diamond (carbon), Al-vacancy complex, charge -2, spin 1/2, about C2h symmetry, nucleus: C with 3 C at 1.50 to 1.52 Å and 1 Al at 2.02 Å, with the most spin, mean of 4 alike by DFT-HSE06 => smallest-magnitude principal value of the ¹³C hyperfine tensor 58.8 MHz, A(¹³C) principal value (second largest in magnitude) 59.4 MHz, principal ¹³C hyperfine coupling constant of largest magnitude 122 MHz, core contribution to A_iso(¹³C) -23.4 MHz